First-principles data

| Compound | Case | Method | Remark | Maximum depth d_max of Cl below the topmost host atom (negative above it) [Å] | Minimum projectile–Mo distance along the trajectory [Å] | Maximum recoil energy of any Mo target atom [eV] |
|---|---|---|---|---|---|---|
| bare Mo(110) slab | one impact of a neutral 5 eV Cl atom, normal incidence, impact line 0.87 Å from a top Mo atom and 0.84 Å from another Mo atom 2.1 Å below the top, slab at 0 K | r²SCAN molecular dynamics | one trajectory, not a mean | -1.37 | 1.75 | 3.64 |